Computed values

Mg2AgAlS4 (I-42m) by HSEsol => calculated largest E_g near the Fermi energy 3.521 eV, calculated highest occupied to lowest unoccupied eigenvalue gap 3.521 eV